First-principles data

Compound & Space group & Functional & Remark & Energy of mixing from Au3InBi2 and Au3InSb2 in the Cmcm structure [meV/atom] \\
\hline
BiIn2Au6Sb3 & No. 6 & DFT-HSE06 & doubtful: it includes the strain energy of another functional's geometry & -1.047 \\